Compound; Symmetry; System; Functional; Result
PaPtAl; F-43m; elements: metals; r2SCAN; minimum anti-site pair energy 1.86 eV
Ta2NbCo3Si3; Amm2; -; r2SCAN; "G 130 GPa; Young modulus 327 GPa"
Cs6ScSb3; P21/m; -; r2SCAN+rVV10; B_0 14 GPa
ZnNi2O3(O2); C2/m; (20-1) surface; r2SCAN; surface energy 0.5 J/m2
K4CuCl5; P2/c; -; r2SCAN; magnetization M 0.0 μB per atom
PbBiMn2AlO8; Cm; -; r2SCAN+rVV10; "maximum local magnetic moment 2.45 μ_B; magnetization 0.00 T; energy advantage of parallel spin alignment over the best alternative arrangement -5 meV per magnetic atom"
LaAu3O6; C2/c; -; r2SCAN; volume per atom 15 Å^3/atom
Mg6Ta10C15; Im-3m; -; r2SCAN; "density 9.92 g/cm³; decomposition energy (negative if stable) 113 meV per atom; crystal binding energy relative to isolated atoms 6.91 eV/atom; DOS(E_F) 0.16 per eV per atom"